## 24R-SiC (space group R3m), In substituting for Si (site 6 of 8), 4.17% In
LDA results
remark: doubtful
total spin moment per cell: 0.119 μB
largest local spin magnetic moment μ_spin: 0.018 μB

## AlAs (space group I-4m2), neutral Al interstitial, under -1% of biaxial strain in the (001) plane, 32-atom cell
PBEsol results
greatest distance moved by any host atom: 0.203 Å

## NaBiZr2O6 (space group C2/m)
PBEsol results
m_h* (harmonic average over directions): 1.731 m₀

## hcp elemental silver (space group P63/mmc, no. 194), (11-20) surface, 8.6 Å slab
EAM (force field) results
surface energy γ: 1.0 J/m^2
experiment: Ag (phase not stated): mean surface energy 1.12 J/m² (at melting point)

## TaNbAsP (space group Imm2, no. 44), (100) surface, 8.4 Å slab
PBEsol results
mean density of states in a window of roughly ±0.2 eV centred on E_F: 0.616 states/eV per atom

## InGaP2 (space group P3m1, no. 156), (11-20) surface, 8.1 Å slab
HSE06@PBE results
valence band maximum below the vacuum level: 5.8 eV

## FePt2Ni2 (space group R-3m)
EAM (force field) results
compression modulus: 171 GPa

## AgBiS (space group Pnma, no. 62), (010) surface, 6.6 Å slab
PBE results
electron affinity: 4.3 eV

## Y4HfZrSi2O14 (space group Cm, no. 8)
PBEsol results
remark: doubtful: it includes the strain energy of another functional's geometry
ΔE_f: -3.4 eV per atom

## LN-type zinc metatitanate
PBEsol results
mean electronic dielectric constant ε_∞: 6.190
directionally averaged long-wavelength refractive index: 2.488
birefringence (n_e − n_o): -0.142

## K4NaCl5 (space group Immm, no. 71)
PBEsol results
lattice parameter a: 4.307 Å
b: 6.163 Å
unit cell dimension c: 21.71 Å

## VRuO4 (space group Cmmm, no. 65), (010) surface, 10.0 Å slab
PBE results
mean nearest-neighbour (NN) spacing: 1.881 Å
geometric slab thickness excluding atomic radii: 9.530 Å
shortest nearest-neighbor distance: 1.737 Å

## Cd3ZnS2Se2 (space group Pm), Ga substituting for Cd (site 3 of 3), 1 in 12
MACE-MPA-0 (machine-learned potential) results
substitutional energy: 0.5 eV

## CoCuSi4 (space group R-3m), neutral Cu vacancy, 24-atom cell
LDA results
mean density of states in a window of roughly ±0.4 eV centred on E_F: 0.322 states/eV per atom

## In2SeS, sheet, under -1.2% of biaxial strain in its plane
PBEsol results
remark: doubtful
electron affinity: 4.4 eV

## Ag2CuSn (space group P21/m, no. 11), (010) surface, 6.9 Å slab
PBEsol results
E_vac − E_F: 4.6 eV

## delta′-LiAl3 (space group Pm-3m), (111) surface, 16.3 Å film
PBE+D3(BJ) results
E_vac − E_F: 3.9 eV

## W2S3Se (space group Cm), sheet, 2 layers
PBE+D3(BJ) results
mean nearest-neighbour (NN) spacing: 2.427 Å
thickness t measured between outermost atomic centres: 9.706 Å
average layer-to-layer distance: 6.179 Å

## WSSe (space group Cm)
PBE+D3(BJ) results
V/N: 19 Å^3/atom

## bismuth(III) telluride (space group R-3m, no. 166), ultrathin sheet, 2-layer slab
HSE06 results
calculated minimum vertical band gap: 0.906 eV
experiment: bulk Bi2Te3 (R-3m): smallest direct gap 0.18 eV

## Ir3RuRh6Ni2Al12 (space group Fmm2, no. 42)
SevenNet-l3i5 (machine-learned potential) results
transverse wave speed c_T in a polycrystalline solid: 2.414 km s⁻¹
θ_D from the mean sound velocity: 341.5 K

## Sn2Pb5Si (space group Pm, no. 6)
LDA results
mean density of states in a window of roughly ±0.4 eV centred on E_F: 0.167 states/eV per atom
mixing enthalpy with respect to R3m SnSi3 and R3m SnPb3: 68.61 meV/atom

## Cu2InGaSe4 (space group I-4, no. 82), Ni atom occupying a Cu lattice site (site 1 of 2), substitution level 1/8
PBEsol results
lattice parameter a: 5.659 Å
unit cell dimension c: 11.36 Å
avg. dopant–NN distance (4 neighbors): 2.334 Å
relative change in volume per atom: -0.377 %

## InGa3As4 (space group P-4m2, no. 115)
mBJ results
calculated bandgap: 1.3 eV
experiment: In0.25Ga0.75As (alloy, F-43m): band gap 1.18 eV (film, strained on GaAs, optical measurement)

## GeSiO4 (space group P21/c, no. 14), (001) surface, 9.4 Å slab
PBE+D3(BJ) results
valence band maximum below the vacuum level: 6.9 eV

## CuZnS2 (space group P3m1)
PBE+D4 results
mean density of states in a window of roughly ±0.2 eV centred on E_F: 0.469 states/eV per atom
⟨v_F⟩: 3.936 10⁵ m/s

## Ge2SeS, sheet
HSEsol results
electron affinity: 3.2 eV

## silver copper sulfide (space group Cmcm, no. 63), (010) surface, 10.1 Å slab
r²SCAN results
electron affinity: 4.4 eV

## ScInO3 (space group C2/m, no. 12), (100) surface, 17.3 Å slab
PBE results
valence band maximum below the vacuum level: 6.7 eV

## Mg2LaNi (space group Cmcm), (001) surface, 16.5 Å film
PBEsol results
mean density of states in a window of roughly ±0.2 eV centred on E_F: 0.558 states/eV per atom

## W2MoReS8 (space group Pmm2), neutral W vacancy (site 2 of 2), 24-atom cell
r²SCAN results
remark: doubtful: the cells may differ in a second way, such as a distortion that only some of them made, so their differences needn't come from the stated change
mean density of states in a window of roughly ±0.4 eV centred on E_F: 0.479 states/eV per atom

## SnWS2Se2 (space group P-6m2, no. 187)
r2SCAN+rVV10 results
remark: doubtful: the cell and its end members may not have kept one structure
mixing enthalpy with respect to P-6m2 WSSe and P-6m2 SnSSe: 193.1 meV/atom